Simulation summary

Formula	System	Functional	Remark	Net spin on the atom (in its Voronoi cell) [electrons]
4H-carborundum	silicon–oxygen complex (Si_C–Oᵢ), 4H polytype, charge +1, spin 1/2, on the quasi-cubic site of C, about C1 symmetry, nucleus: C with 4 Si at 1.87 to 1.89 Å, 5.91 Å from the atom with the most spin	r²SCAN on HSE06 geometries	this charge is never the stable one	0.026